Calculated properties

Q: What does r2SCAN + Boltzmann transport give for Al-terminated CsCl-type RuAl(210) with a flat, clean surface (primitive surface cell) (remark: this method missed its lab check on pure metals)?
A: The fraction of drift momentum lost in surface scattering, 1 - p (0 if specular) is 0.568, the dρ/d(1/t) per surface in the thick-film limit, averaged over transport directions is 5.74 μΩ cm nm, the surface-scattering contribution to the resistivity–thickness product per surface, thick-film limit, current along [001] is 1.05 μΩ cm nm, the surface-scattering contribution to the resistivity–thickness product per surface, thick-film limit, current along [1-20] is 10.42 μΩ cm nm, the diffuse scattering fraction 1 - p before relaxation (0 for specular scattering) is 0.589 and the (ρ_film − ρ_0)·t/2 for a thick film with two identical, totally diffuse surfaces is 10.10 μΩ cm nm.

Q: What does r2SCAN+rVV10 give for the MoO2Cl2 adsorption complex on OH-covered amorphous HfO2, with 6.7 OH groups/nm² (molecularly adsorbed at 0.84 per nm²) (remark: one small patch, and a learned potential made the glass)?
A: The shortest Mo(adsorbate)-O(surface) bond length is 2.07 Å, the shortest O(adsorbate)-Hf(surface) bond length is 2.21 Å, the d_min(H···O) for O-H···O hydrogen bonds donated by the surface is 1.99 Å, the largest change in Mo–Cl bond distance upon adsorption is 0.212 Å and the largest change in Mo–O bond distance upon adsorption is 0.077 Å.

Task: estimate the B2GP-PLYP-D3(BJ)//ωB97X-D3(BJ) result for gaseous SiF3(OiPr) (name: trifluoro(isopropoxy)silane) (remark: not checked against measurements; the ion is at best metastable; a dipole-bound anion wouldn't show in this basis).
Answer: adiabatic electron affinity -0.79 eV

Q: What does transition-state theory with Eckart tunneling on PW6B95-D3(BJ)//ωB97X-D3(BJ) give for the exchange reaction MoO2Br2(g) + AlH3(g) → MoH(O)2Br(g) + AlH2Br(g) (remark: not checked against measurements; in ωB97M-V at 300 °C it's limited by collisions, so only an upper bound; overstated, as the saddle lies below the reactants)?
A: The log₁₀[k_∞(100 °C)/(cm³ molec⁻¹ s⁻¹)] is -9.4, the log₁₀[k_∞(200 °C)/(cm³ molec⁻¹ s⁻¹)] is -9.3, the log₁₀[k_∞(300 °C)/(cm³ molec⁻¹ s⁻¹)] is -9.3 and the log₁₀[k_∞(400 °C)/(cm³ molec⁻¹ s⁻¹)] is -9.3.

Task: estimate the DFT (r2SCAN) result for a vacant Si site near the interface between a pseudomorphic Si0.5Ge0.5 layer and its Si(001) substrate (0.7 Å into the Si from interface 1, at a site bonded to 1 Ge + 3 Si) (remark: one site in one model; one charge is only metastable; the same calculation in HSE06 missed its lab check).
Answer: ε(+2/+1) − E_VBM, Si0.5Ge0.5 -0.45 eV

Q: What does r2SCAN-D4//ωB97X-D3(BJ) give for the gas-phase dissociation nPrCHO → CH2CH2CHO + CH3 (parent molecule: butanal) (remark: not checked against measurements)?
A: The bond dissociation energy at 0 K is 3.39 eV.

Task: estimate the optB88-vdW//rev-vdW-DF2 result for Al(iPr-amd)Cl2* → AlCl2* + iPr-amd* on Al/Co-terminated CoAl(110) (iPr-amd: N,N'-diisopropylacetamidinate) (remark: this method puts whole depositions too far uphill; the program warned about an electronic state).
Answer: ΔE_rxn (species adsorbed separately) -0.02 eV

Q: What does ωB97X-D3(BJ) give for gaseous RhBr4 (name: rhodium tetrabromide)?
A: The Hirshfeld charge on Rh is 0.39 e, the least positive bromine partial atomic charge (Hirshfeld) is -0.13 e, the Hirshfeld charge of the most positive bromine atom is -0.06 e, the Rh Hirshfeld spin population is 0.58, the lowest Hirshfeld spin population among the bromine atoms is 0.05 and the highest Hirshfeld-partitioned spin population at a single Br center is 0.16.

Task: estimate the r2SCAN+rVV10 result for hydroxylated wurtzite ZnO(0001), with 5.6 bridging OH per nm², after adsorbing 3.7 HF per nm² (1.08 nm² cell) (remark: a rebuilt layer, which a real surface needn't reach; the polar slab has an unscreened field).
Answer: mean net atomic charge (Bader) before modification, surface Zn that gains 1 added F neighbors 1.31 e, mean net atomic charge (Bader) after modification, surface Zn with 1 added F neighbours 1.34 e, mean d(Zn–O) of intact back bonds, pre-modification, surface Zn receiving 1 added F 2.002 Å and mean Zn–O back-bond length after modification, intact back bonds of surface Zn bonded to 1 added F 1.990 Å

Task: estimate the r2SCAN+rVV10 result for AlMe2Cl adsorbed on zinc-blende ZnS(110), with one H2S for each top Zn, a third of them split into SH and H (coverage 0.82 per nm², intact).
Answer: E_def(surface) 0.23 eV, molecular deformation energy on adsorption 0.38 eV, interaction energy (E_int) of the distorted fragments, adsorbate and surface -1.92 eV and E_ads,nl (nonlocal dispersion part of the adsorption energy) -0.30 eV

Q: What does harmonic transition-state theory on RPBE//rev-vdW-DF2 give for the surface reaction Al(CH3)2ClF_ads → Al(CH3)ClF_ads + CH3_ads at the Al/Rh-terminated (110) surface of RhAl (remark: an earlier saddle may be higher)?
A: The base-10 logarithm of the forward reaction rate constant in s⁻¹ at 200 °C is 7.1, the base-10 logarithm of the forward reaction rate constant in s⁻¹ at 300 °C is 7.8, the base-10 logarithm of the forward reaction rate constant in s⁻¹ at 400 °C is 8.4 and the log10 of the reverse rate constant in s⁻¹ at 300 °C, per site at unit coverages is 6.0.

Task: estimate the HSE06 (partly with r2SCAN force constants) + T-matrix and Boltzmann transport result for P replacing Al (P_Al) in AlSb (aluminium antimonide) (with 1 × 10²⁰ cm⁻³ of charge-neutral defects) (remark: the same calculation in r2SCAN missed its lab check; from a small supercell, whose images affect the defect strongly).
Answer: phonon thermal conductivity degradation (T = 300 K) 73 % and additional thermal resistivity at 300 K 40 m K/kW

Task: estimate the B2GP-PLYP-D3(BJ)//ωB97X-D3(BJ) result for the gas-phase dissociative ionization e⁻ + GeH2Me → GeHMe + H⁺ + 2 e⁻ (remark: not checked against measurements).
Answer: thermochemical onset at 0 K 15.92 eV

Task: estimate the hybrid DFT (HSE06) result for Y replacing Al (Y_Al) in CuAu-ordered AlGaAs2 in P-4m2, no. 115 (atomically ordered alloy).
Answer: single stable charge state of the dopant 0.00 e

Q: What does binary-encounter-Bethe (BEB) theory on Hartree-Fock orbitals with an ωB97M-V threshold give for gaseous Ir(MeCp)(C4H6) (name: (butadiene)(methylcyclopentadienyl)iridium) (remark: not checked against measurements; Hartree-Fock's electronic state may differ from DFT's)?
A: The total EI cross section (50 eV) is 27.6 Å², the total EI cross section (70 eV) is 29.1 Å², the total EI cross section (100 eV) is 28.3 Å², the total EI cross section (200 eV) is 22.4 Å², the total EI cross section (500 eV) is 13.2 Å² and the total EI cross section (1000 eV) is 7.99 Å².

Task: estimate the harmonic transition-state theory on RPBE//rev-vdW-DF2 result for the splitting of surface-bound SiH2Cl2 into surface-bound SiH2Cl and Cl on the Co/Si-terminated (100) face of CoSi already carrying 20.5 adsorbed cobalt atoms per square nanometer (1.17 nm² of surface per periodic cell) (remark: the saddle is mainly another motion than the bond's breaking; further bonds break past the saddle).
Answer: log10 of the reactive sticking probability at 300 °C -7.3